Formula & Symmetry & Case & Method & Result \\
\hline
CrFeO5P & C2/c & - & r²SCAN+U & bulk modulus 157 GPa \\
Nd7B8C8TeSeS3 & Aea2 & - & r²SCAN+rVV10 & density 5.88 g/cm³; energy above competing phases 16 meV/atom; states at Fermi level 0.12 per eV per atom \\
Re5WZr3 (11-23) surface & R-3 & - & r2SCAN & surface energy 3.01 J/m2 \\
Al2AsSb & C2 & hydrogen interstitial (H_i) & the study of a defect (r²SCAN+rVV10, against HSE06's band edges) & defect's formation energy in mid-gap, under the growth that favours it 1.53 eV \\